Formula & Space group & Theory & Volume per atom [Å³ per atom] \\
\hline
TiSiC2 & P-4m2 & r²SCAN & 11.8 \\
PdCuZn$_4$ & C2/m, no. 12 & LDA & 12.6 \\